Simulation summary

[PBEsol] Ge2Sn4Se5Te [P3m1, #156], -0.5% (11-20) biaxial strain: V/N = 25.4 A^3/atom
[HISS] TiHf2NbC4 [Pmm2]: density of electronic states g(E) within roughly 0.2 eV on either side of the Fermi level = 0.153 states/eV per atom
[rMGGAC] Co2ZnSn [Fm-3m], +0.8% biaxial strain in the (110) plane (remark: doubtful: the run may have ended in a false, metastable or unconverged electronic or spin state): magnetic moment per atom = 0.37 μB per atom
[HSE06] LaScGe2 [Amm2, #38]: density of electronic states g(E) within roughly 0.2 eV on either side of the Fermi level = 0.569 states/eV per atom, mean carrier speed at the Fermi energy = 3.705 10⁵ m/s
[r²SCAN] CsKTe [F-43m, #216]: V/N = 53.8 A^3/atom
[r²SCAN+D3(BJ)] AgAuN4Te2 [P-1, #2], +0.75% uniaxial strain parallel to [010] (remark: without LO-TO splitting): highest-frequency Γ mode without LO–TO splitting = 2399 cm^-1
[HSE06] Zr2AlIn [Pmmm]: polycrystalline shear wave velocity = 3.005 km s⁻¹, elastic Debye temperature θ_D = 363.3 K
[LDA] PbSiTe3 [P-31m, #162]: density of electronic states g(E) within roughly 0.4 eV on either side of the Fermi level = 0.446 states/eV per atom, highest Gamma-point phonon wavenumber of the calculated cell = 463.2 cm^-1
[r²SCAN] NbMo2Pt [P4_2/mmc, #131]: V/N = 16.0 A^3/atom
[PET-OMat-S+D3(BJ) (machine-learned potential)] Li2AcBS4 [I-42m]: C44 = 30.20 GPa, ν (Hill average) = 0.294, aggregate compressional wave velocity V_P = 5.157 km s⁻¹, polycrystalline shear wave velocity = 2.785 km s⁻¹, elastic Debye temperature θ_D = 353.4 K
[PET-OMat-S (machine-learned potential)] Sc3RuCu2 [P4/mmm, #123]: B_0 = 100 GPa
[LDA] Nb4S5Se3 [Cm, #8] (remark: doubtful: it includes the strain energy of another functional's geometry): formation energy per atom = -1.22 eV/atom
[PBEsol] Cu2Ag [P4/nmm, #129]: ρ_0λ along c = 7.826 10⁻¹⁶ Ω m²
[PET-MAD-S 1.6 (machine-learned potential)] PdSnF6 [R-3, #148], -0.75% (0001) biaxial strain: V/N = 14.0 A^3/atom
[LDA] BeHgZnS3 [Imm2, #44]: V/N = 18.7 A^3/atom
[optB86b-vdW] chalcopyrite MgSiP2, -0.75% uniaxial strain parallel to [001]: computed bandgap energy = 1.29 eV; vs experiment: unstrained MgSiP2 (chalcopyrite, I-42d): band gap = 2.03 eV